First-principles data

According to PBE, Bi1 O6 Sn2 Ta1 in R-3, no. 148 has a volume of 15.3 Å³ per atom. According to r2SCAN, Hg3SSeTe in P3m1 has a volume of 30.5 Å³ per atom.